DFT results

| Crystal | System | Functional | Remark | Largest Δr(Ru–C) upon adsorption [angstrom] | Largest-magnitude change in C-C bond length on adsorption (signed) [angstrom] |
|---|---|---|---|---|---|
| tricarbonyl(1,3-cyclohexadiene)ruthenium adsorbed on Mo(110), with half a layer of O in threefold hollows (2×1) | 0.89 intact molecules per nm² | r²SCAN+rVV10 | a bond of the surface opens | 0.132 | -0.033 |